Simulation summary

Formula & System & Method & Remark & Segregation energy from a substitutional site in bulk CuAl2 (negative if bound) (most stable site) [eV] \\
\hline
phosphorus substituting for copper at the coincidence interface between Al-terminated θ-CuAl$_2$(001) and N-terminated WC-type TaN(0001) & solute coverage 1 atom per 1.08 nm², 3:15 coincidence cell, 15° rotation, TaN strained 0.1% and -3.7% & RPBE & not checked against measurements; an idealized interface, with no sites tried inside the TaN & -0.84 \\